r2SCAN meta-GGA run on amorphous In-Ga-Zn oxide (In:Ga:Zn = 1:2:1), Ga atom (bonded to 4 O; 3.99 Å from the defect) at an O vacancy holding one H (charge +1; as H on metal; the missing O was bonded to 1 In, 1 Ga and 1 Zn; nearest metals Zn at 2.0 Å, Ga at 2.0 Å, In at 2.9 Å, Ga at 3.1 Å and Ga at 3.2 Å) (remark: not checked against measurements; a learned potential made the glass; without the cell's charged background, about 0.2 eV higher per unit of positive charge; with the core hole its sign may differ) finished: initial-state Ga 1s binding-energy shift (relative to its element's mean in the defect-free film) = 0.47 eV, initial-state Ga 1s binding-energy shift (relative to the same atom without the defect) = 0.10 eV
rev-vdW-DF2//r²SCAN+rVV10 run on AlEt3 adsorbed on amorphous HfO2 with 6.7 F per nm², coverage 0.84 × 10¹⁴ cm⁻², molecular state (remark: not checked against measurements; one small patch, and a learned potential made the glass; counts from the monomer, though the vapour can be largely dimers; the surface is metastable, as it has a lower form) finished: adsorption energy (negative if bound) = -1.57 eV
PBEsol ΔSCF on r²SCAN+rVV10 geometries run on α-SiO2(0001) (quartz) with 9.7 geminal Si–OH groups per nm², Si atom (in Cl5Si2; bonded to 2 Cl and Si, and to O of the surface) of the adsorbed product of the step O-H* + Si2Cl6 → O-Si(SiCl3)Cl2* + HCl (SiCl3 = trichlorosilyl), surface coverage 0.70 nm⁻² (remark: not checked against measurements; the product may have lower forms) finished: core-level Si 2p3/2 binding-energy shift (relative to Si bonded to 3 Cl and Si in gaseous Si2Cl6) = -0.65 eV
r2SCAN meta-GGA run on amorphous In-Ga-Zn oxide (In:Ga:Zn = 2:1:3), O atom (bonded to 1 In and 3 Zn; to 2 In and 2 Zn without the defect; 2.82 Å from the defect) at interstitial H (charge -1; as a hydroxyl; nearest metals Zn at 2.5 Å, Zn at 2.6 Å, In at 2.8 Å, Ga at 3.0 Å and In at 3.2 Å) (remark: not checked against measurements; a learned potential made the glass; it may ionize in a larger cell; metals trap two of the electrons, and in HSE06 such forms are almost never as stable as charge +1; includes a lasting rearrangement of the glass; without the cell's charged background, about 0.2 eV higher per unit of positive charge; with the core hole its sign may differ) finished: initial-state O 1s binding-energy shift (relative to its element's mean in the defect-free film) = -0.15 eV, initial-state O 1s binding-energy shift (relative to the same atom without the defect) = 0.27 eV
DD-PBE0 on HSE06 geometries run on monoclinic ZrO2, Mg-Nb pair (Mg(Zr)–Nb(Zr)), charge -2, spin 1/2, about C1 symmetry, nucleus: Zr with 7 O at 2.06 to 2.28 Å, 3.44 Å from the atom with the most spin (remark: hardly checked against measurements for such a metal; the isotropic part is numerically unsure by about 3 MHz; the isotropic part lacks core polarization) finished: isotropic ⁹¹Zr hyperfine coupling a = -11.3 MHz
DD-PBE0 on r²SCAN geometries run on an extra Ag atom in organosilicate glass (SiCOH) with CH2 as a quarter of its bridges, charge +1, Fermi level at mid-gap, mean over cells' lowest sites (remark: not checked against measurements; the glass is a bond-switching model) finished: solution energy (against a free Ag atom) = -0.74 eV
HISS run on nitrogen vacancy near the a-Al2O3/a-Si3N4 interface, within a-Si3N4, 1.2 Å beyond interface 2, first shell of 3 Si (remark: one site in one model; the defect moves or rebonds away from this site; the same calculation in HSE06 missed its lab check) finished: transition level above valence band of amorphous Si3N4 (+1/-1) = 2.83 eV
r²SCAN+rVV10 run on polar Pca2₁ ZrO2 containing Nd on 6.25% of cation sites together with compensating O-site vacancies on 1.56% of O sites, (001) layer strained biaxially by -2%, random alloy modelled by a single Zr30Nd2O63 SQS, no domain walls, long axis as 1 and polarization direction as 3, fluorite taken as the nonpolar reference (remark: not checked against measurements) finished: elastic constant C11 = 405 GPa, elastic constant C22 = 355 GPa, elastic constant C33 = 383 GPa, elastic constant C23 = 135 GPa, elastic constant C13 = 132 GPa, elastic constant C12 = 178 GPa
transition-state theory on r²SCAN+rVV10 run on Ge(110) capped by a monolayer of H, one on each topmost Ge, etch step (*Ge)(*GeH)2GeI + I(g) → (*GeH)2GeI2 + *Ge• (I• breaking the Ge-Ge back bond), 1.36 nm² supercell (remark: this method missed its lab check on barriers; semilocal DFT tends to lower or remove radicals' barriers) finished: log10 of the rate constant of crossing the barrier in s⁻¹ (from the adsorbed state, 25 °C) = 5.3, log10 of the rate constant of crossing the barrier in s⁻¹ (from the adsorbed state, 250 °C) = 8.5, log10 of the rate constant of crossing the barrier in s⁻¹ (from the adsorbed state, 600 °C) = 10.3
r2SCAN meta-GGA run on β-Si3N4, N-site S, N(2c) site on the C_3 axis, defect charge -1 finished: displacement of S from the lattice site = 0.23 Å
LAK on r²SCAN geometries run on a-In–Ga–Zn–O with cation ratio In:Ga:Zn = 2:3:1, Ga atom (bonded to 5 O; 3.53 Å from the defect) at an O vacancy with one H 2.9 Å away (charge -1; as H on metal; the missing O was bonded to 1 In and 2 Ga; the metals nearest to the vacant site are Ga at 1.4 Å, Ga at 1.6 Å, In at 2.2 Å, Ga at 2.8 Å and Ga at 3.5 Å) (remark: such values missed their lab check; a learned potential made the glass; metals trap two of the electrons, and in HSE06 such forms are almost never as stable as charge +1) finished: quadrupole coupling C_Q of ⁷¹Ga = -27.1 MHz
rev-vdW-DF2 run on SiH3 adsorbed on Si-terminated tetragonal MoSi2(112) precovered with 6.5 Br per nm², 1.24 nm² cell (remark: the surface itself rearranges; the layer rearranges into a higher form than its reference, and a lower one may exist; the layer has a lower arrangement that the search missed) finished: net Bader charge on the adsorbate = 0.16 e, work function change on adsorption = -0.27 eV, highest harmonic wavenumber of the adsorbate = 2179 cm-1
DD-PBE0 on HSE06 geometries run on wurtzite AlN (P63mc), B on Al's site next to Be on Al's site, charge 0, spin 1/2, about C1 symmetry, nucleus: Al with 4 N at 1.88 to 1.93 Å, 4.3 Å from the atom with the most spin finished: quadrupole coupling eQVzz/h of ²⁷Al = 2.36 MHz, net spin on the atom (in its Voronoi cell) = 0.010 electrons
HSE06 on r²SCAN geometries run on SiC (F-43m), interstitial N at the Si core of the 90° Shockley partial, Burgers vector 1/6⟨112⟩, line along ⟨110⟩, glide plane (111), core structure: glide set, with the double-period reconstruction, one defect per 12.3 Å of line (remark: not checked against measurements) finished: transition level above the bulk valence band (+1/0, in the bulk) = 1.12 eV, transition level above the bulk valence band (0/-1, in the bulk) = 2.20 eV
rev-vdW-DF2 run on bare InAs(110), band of the antisymmetric Si-C stretch of CH3 bonded to Si (mixed with the rock of CH3 bonded to Si; one mode per cell) at the reacting site after the step SiMe3(NMe2) → SiMe3* + NMe2*, 1.6 nm² cell (remark: not checked against measurements; the product may have lower forms) finished: infrared intensity (per cell, field normal to the surface) = 0.5 km/mol
r2SCAN meta-GGA run on MgO (Fm-3m), Al on Mg's site next to F on O's site, charge 0, atom: O with 1 Al at 1.92 Å and 5 Mg at 2.14 to 2.24 Å, 1.9 Å from the defect finished: Bader charge of O (ground state) = -1.70 e, change in the Bader charge of O (from the perfect crystal) = -0.03 e
r2SCAN meta-GGA run on GaN, interstitial Rh atom, charge -1, atom: Ga with 2 N at 1.87 to 1.91 Å and 1 Rh at 2.16 Å, 2.2 Å from the defect finished: Bader charge of Ga (ground state) = 1.20 e, change in the Bader charge of Ga (from the perfect crystal) = -0.41 e
r²SCAN+rVV10 on rescaled rev-vdW-DF2 geometries run on single palladium solute atom on a substitutional site 3.0 Å below the (100) surface of molybdenum (remark: the same calculation in rev-vdW-DF2 missed its lab check on pure metals) finished: substitution energy (Pd taken from solid Pd, Mo returned to solid Mo) = 1.07 eV, segregation energy (from the like site 4.6 Å deep, negative if this site is favored) = 0.18 eV
LAK on r²SCAN geometries run on amorphous gallium zinc oxide with an atomic Ga:Zn ratio of 2:1, Ga atom (bonded to 4 O; 3.28 Å from the defect) at an O vacancy with one H 2.8 Å away (charge -1; as H on metal; the missing O was bonded to 2 Ga and 1 Zn; the metals nearest to the vacant site are Ga at 1.5 Å, Ga at 1.5 Å, Zn at 2.6 Å, Ga at 3.5 Å and Zn at 3.5 Å) (remark: such values missed their lab check; a learned potential made the glass; metals trap two of the electrons; the sign means little, as η is near 1) finished: quadrupole coupling C_Q of ⁷¹Ga = -20.3 MHz
RPBE run on grain-boundary diffusion of O along the (10-12)[1-210] symmetric tilt boundary of hcp Ti (remark: the same calculation in r2SCAN missed its lab check; not relaxed in its magnetic state) finished: activation energy including any defect formation (along [1-210]) = 1.27 eV, activation energy including any defect formation (along [10-1-1]) = 1.53 eV, activation energy in the easiest direction minus the bulk's = -0.67 eV, activation energy in the easiest direction minus the bulk's, plus the segregation energy = -0.75 eV
optB88-vdW on rev-vdW-DF2 geometries run on bare β-Ga2O3(010), ordered monolayer of the thiol C18H38S (R-SH → RS* + H*, R = octadecyl, H* on a surface anion), 2.91 molecules per nm², 2 per cell (remark: not checked against measurements; the uncoated surface has a lower, rebuilt form) finished: reaction energy per molecule (from the uncoated surface and the gas, negative if favourable) = -4.38 eV
RPBE//rev-vdW-DF2 run on RuAl(110), Al/Ru-terminated: cyclo[C(CH2CH3)CH2CH2CH2CH]* → cyclo[C(CH2CH3)CH2CH2CHCH]* + H* finished: energy of the transition state relative to the gas-phase reactant = 0.57 eV
HSE06 hybrid DFT run on monoclinic InGaZnO4 (P2/m), Ga-site Co, Ga and Zn ordered in rows, charge -1, spin 3/2, about Cs symmetry, nucleus: Zn with 4 O at 1.94 to 2.01 Å, 3.31 Å from the atom with the most spin, mean of 2 alike (remark: the isotropic part lacks core polarization) finished: principal ⁶⁷Zn hyperfine value (smallest in size) = 0.51 MHz, principal ⁶⁷Zn hyperfine value (middle in size) = 0.78 MHz, principal ⁶⁷Zn hyperfine value (largest in size) = 1.05 MHz
LC-ωPBE-D3(BJ)/SMD//B3LYP-D4 run on the aqueous oxidation of the Ge-H bond of GeH3-H by H2O2 with F⁻, 3 further explicit waters, etchant at 1 mol/L, its parts already together, one-step oxidation (remark: this method missed its lab check; the change with temperature is unreliable; ωB97M-V's barriers for Ge and SiGe are far above those from measured etch rates) finished: log10 of the Eyring rate per bond in s⁻¹ (80 °C, 1 mol/L of preassociated etchant) = -15.7
HSE06 hybrid DFT run on h-BN (P6_3/mmc), O-vacancy pair (O(N)–V(B)), at the measured lattice, charge 0, spin 1, about C2v symmetry, nucleus: B with 3 N at 1.44 to 1.45 Å, 3.7 Å from the atom with the most spin, mean of 2 alike, the higher in isotropic coupling's size of 2 such (remark: in a test radical the isotropic part was over 25% off the all-electron value) finished: principal ¹¹B hyperfine value (smallest in size) = 3.72 MHz, principal ¹¹B hyperfine value (middle in size) = 3.99 MHz, principal ¹¹B hyperfine value (largest in size) = 6.08 MHz, core-polarization part of the isotropic ¹¹B hyperfine coupling = -0.31 MHz
ωB97M-V//r²SCAN+rVV10 run on clean InP(110), etch step (*Br)(*P)InBr2 → the surface without it + InBr3(g) (InBr3 leaving; once the site has reacted with 3 Br2), 1.47 nm² supercell (remark: not checked against measurements) finished: reaction energy (to the separated products) = 1.55 eV, desorption energy of the gaseous product = 2.05 eV
r2SCAN meta-GGA run on Mg on the Ni site at the coincidence interface between NiAl(110) and O-terminated α-quartz SiO2(0001), solute at its lowest-energy site, one per 1.74 nm², with SiO2 strained 2.9% and 0.8% to fit a 15:8 surface-cell match at 30° rotation (remark: an idealized interface, with no sites tried inside the SiO2; the partner has distorted) finished: shortest Mg-O distance from the solute = 1.94 Å, shortest Mg-Ni distance from the solute = 2.66 Å, Bader charge of the Mg solute = 1.70 e, Voronoi volume of the Mg solute = 15.4 Å³
B2GP-PLYP-D3(BJ)//ωB97X-D3(BJ) run on gas-phase dissociative electron attachment e⁻ + Y(vinyl)3 → Y(vinyl)2⁻ + C2H3 (remark: not checked against measurements) finished: thermochemical threshold energy at 0 K = 2.81 eV
transition-state theory on rev-vdW-DF2//r²SCAN+rVV10 run on amorphous Al2O3 with 7.2 F per nm², ligand transfer F* + Zn(C2H5)2 → C2H5* + ZnF(C2H5), which hands C2H5 to a top Al atom (originally bonded to 2 O and 2 F), 1.11 nm² cell (remark: r2SCAN+rVV10 missed its lab check on barriers; one patch of a glass that a learned potential made; the products lie above the transition state; the surface is metastable, as it has a lower form) finished: log10 of the rate of crossing the barrier in s⁻¹ (from the gas at 1 Torr, per free site, 150 °C) = 0.4, log10 of the rate of crossing the barrier in s⁻¹ (from the gas at 1 Torr, per free site, 250 °C) = 0.2, log10 of the rate of crossing the barrier in s⁻¹ (from the gas at 1 Torr, per free site, 350 °C) = 0.2, log10 of the rate constant of crossing the barrier in s⁻¹ (from the adsorbed state, 150 °C) = 6.6, log10 of the rate constant of crossing the barrier in s⁻¹ (from the adsorbed state, 250 °C) = 7.7, log10 of the rate constant of crossing the barrier in s⁻¹ (from the adsorbed state, 350 °C) = 8.4
DFT (PBEsol) run on Co (P63/mmc), in uniaxial strain normal to (10-10), lateral lattice held finished: distance between the Co-Co neighbours that the load stretches most (at 0% tensile strain) = 2.457 Å, distance between the Co-Co neighbours that the load stretches most (at 1.2% tensile strain) = 2.479 Å, distance between the Co-Co neighbours that the load stretches most (at 3% tensile strain) = 2.513 Å, distance between the Co-Co neighbours that the load stretches most (at 6% tensile strain) = 2.569 Å, distance between the Co-Co neighbours that the load stretches most (at 9% tensile strain) = 2.625 Å, distance between the Co-Co neighbours that the load stretches most (at 12% tensile strain) = 2.682 Å
r2SCAN meta-GGA run on amorphous In-Zn oxide (In:Zn = 1:2), O atom (bonded to 2 In and 2 Zn; 3.83 Å from the defect) at interstitial H (charge -1; as a hydroxyl; nearest metals Zn at 2.7 Å, In at 2.7 Å, Zn at 2.8 Å, Zn at 3.1 Å and Zn at 3.1 Å) (remark: not checked against measurements; a learned potential made the glass; it may ionize in a larger cell; metals trap two of the electrons, and in HSE06 such forms are almost never as stable as charge +1; includes a lasting rearrangement of the glass; without the cell's charged background, about 0.2 eV higher per unit of positive charge; with the core hole its sign may differ) finished: initial-state O 1s binding-energy shift (relative to its element's mean in the defect-free film) = -0.40 eV, initial-state O 1s binding-energy shift (relative to the same atom without the defect) = -0.45 eV
r2SCAN meta-GGA run on amorphous indium gallium oxide with an atomic In:Ga ratio of 1:1, O atom (bonded to 3 In; 3.34 Å from the defect) at interstitial H (charge -1; as H on metal; nearest metals Ga at 1.5 Å, In at 2.3 Å, Ga at 3.2 Å, In at 3.3 Å and Ga at 3.3 Å) (remark: not checked against measurements; a learned potential made the glass; usually not the lowest form at this charge; without the cell's charged background, about 0.2 eV higher per unit of positive charge; with the core hole its sign may differ) finished: initial-state O 1s binding-energy shift (relative to its element's mean in the defect-free film) = -0.49 eV, initial-state O 1s binding-energy shift (relative to the same atom without the defect) = 0.04 eV